Computed values

When MnCuCdAl (P4mm) is calculated with WC, the D(E) averaged from about 0.2 eV below to about 0.2 eV above EF is 0.412 states/eV per atom, the average band velocity magnitude at EF is 4.723 10⁵ m/s, the spin polarization near the Fermi level is -8.36 % and the maximum local spin moment is 2.661 μB.